Simulation summary

Formula & Space group & Method & Electric field gradient V$_{zz}$ at Ge [×10²¹ V/m²] & Asymmetry parameter η of the Ge EFG tensor & Ge NQCC (absolute value) [MHz] & Highest zero-field quadrupole resonance frequency of the Ge nuclei [MHz] \\
\hline
Bi2GeO5 & Pnma & r2SCAN & 11.8 & 0.33 & 56.0 & 9.26 \\